Calculated properties

compound & space group & case & functional & remark & enthalpy of formation [eV per atom] \\
\hline
Ge4NiPd2 & R-3m & - & r²SCAN & - & -0.20 \\
MnV4W3 & P4/mmm & - & GGA-PBEsol & - & -0.11 \\
Co4Ni3Pt2Cu & Cm & - & PET-OMat-S (machine-learned potential) & - & -0.01 \\
Mg4Cd2Y3Ag3 & Imm2 & - & LDA & doubtful: it includes the strain energy of another functional's geometry & -0.27 \\
MoNbPt4 & Pmmm & - & r²SCAN & - & -0.58 \\
Ti3Ni & Cmcm & - & SevenNet-l3i5 (machine-learned potential) & doubtful: it relaxed to a cell whose proportions differ from the given one's by over 8% & -0.19 \\
TiVWFe7Co2 & Cm & - & PET-OMat-S (machine-learned potential) & - & -0.05 \\
GeNa2S3 & P21/c & - & PBEsol+D3(BJ) & doubtful: it includes the strain energy of another functional's geometry & -0.93 \\
Cd3SSe2TeZn & Amm2 & - & PET-OMat-S+D3(BJ) (machine-learned potential) & - & -0.49 \\
AgF12Nb2 & P-1 & isolated sheet, layer count 1 & rVV10 & - & -2.78 \\
Cs2BaSn2S4 & C2/m & - & r²SCAN & - & -1.28 \\
ordered InAs0.4Sb0.6 & Imm2 & - & GGA-PBEsol & - & -0.11 \\
Ag3K3Sb2 & R-3m & - & rev-vdW-DF2 & doubtful: it includes the strain energy of another functional's geometry & -0.33 \\
NiSi2Y6 & P-62m & - & optB86b-vdW & - & -0.48 \\
Pb5Se4Te & Immm & - & GGA-PBEsol & - & -0.50 \\
InMg3O & Pm-3m & - & r²SCAN & - & -1.07 \\